DFT results

1. Cu in Fm-3m, (111) surface, 8.4 Å film: DFT-LDA DOS within ~0.2 eV of EF 0.321 states/eV per atom
2. stishovite (silica), (110) slab, 5.9 Å film: DFT (PBEsol) IP 8.14 eV; vs expt.: SiO2 (amorphous): ionisation energy 9.4 eV
3. trigonal HfTaZr2Fe8 in P3m1: r2SCAN meta-GGA net spin moment 1.18 Bohr magnetons per atom
4. orthorhombic LaCoNi4 in Cmmm: r2SCAN meta-GGA (remark: doubtful: it includes the strain energy of another functional's geometry) alloy formation enthalpy from the P6/mmm parent compounds LaNi5 and LaCo5 5.495 meV atom⁻¹